Calculations on Zn₂P₂Se₆ (zinc phosphorus triselenide) (P1̄, triclinic) with r2SCAN, averaged at 300 K yield a direction-averaged hole mass of 1.02 m0.

Calculations on KSn₂Se₄ (Cm, monoclinic) with r2SCAN+rVV10, averaged at 300 K yield a direction-averaged hole mass of 3.00 m0.

Calculations on Tl2PbHfSe4 (C2/c) with r2SCAN+rVV10, averaged at 300 K yield a direction-averaged hole mass of 0.32 m0.

Calculations on MgZnO₂ (I4₁/amd, tetragonal) with a calculation of effective masses (r2SCAN on HSE06's structure, without spin-orbit coupling) yield a direction-averaged hole mass of 0.96 m0, an electron density-of-states effective mass of 0.30 m0, an electron effective mass in the lightest direction of 0.30 m0, a maximum directional electron effective mass of 0.31 m0, an energy separation to the next conduction band at the CBM of 3.41 eV and a DOS effective mass md* for holes of 5.21 m0.